compound, space group, case, method, result
YNiAl4Ge2 (yttrium nickel aluminum germanide), "R-3m, rhombohedral", "(10-14) face, Al termination above Al and Ge", DFT-r2SCAN, outer atoms move out from slab middle (Al) -0.23 Å
Mg3S2Se(010), "Immm, orthorhombic", Mg3S2Se termination above Mg3S2Se, DFT-r2SCAN, outer atoms move out from slab middle (Mg) -0.13 Å; outer atoms move out from slab middle (S) 0.03 Å; outer atoms move out from slab middle (Se) 0.16 Å